DFT results

Q: What does GFN1-xTB (tight binding) give for AlAs4BGa2 (Pm) (pressurized to 3 GPa)?
A: The volume is 19.6 Å³/atom.